DFT results

According to MACE-MPA-0 (machine-learned potential), Y3O4Cl (space group P4/mmm) has an elastic stiffness coefficient c11 of 184.4 GPa, an elastic stiffness coefficient c12 of 57.83 GPa, an elastic stiffness coefficient c13 of 15.83 GPa, an elastic stiffness coefficient c33 of 66.48 GPa and an elastic stiffness coefficient c44 of -22.93 GPa.
At the PBE+D3(BJ) level, HgSO4 (space group F-43m) (remark: doubtful: the cell is unstable against strain in DFT) shows an elastic stiffness coefficient c11 of 47.69 GPa, an elastic stiffness coefficient c12 of 52.48 GPa and an elastic stiffness coefficient c44 of -13.31 GPa.